Simulation summary

- low-density amorphous InGaZnO4 (4.75 g/cm³), O atom (bonded to 2 In and 1 Ga; 1.91 Å from the defect) at interstitial H (charge -1; as a hydroxyl; nearest metals Ga at 2.3 Å, Zn at 2.4 Å, In at 2.6 Å, Zn at 2.9 Å and In at 3.0 Å): LAK on r2SCAN geometries (remark: such values missed their lab check; a learned potential made the glass; metals trap two of the electrons, and in HSE06 such forms are almost never as stable as charge +1) quadrupole coupling C_Q of ¹⁷O 4.44 MHz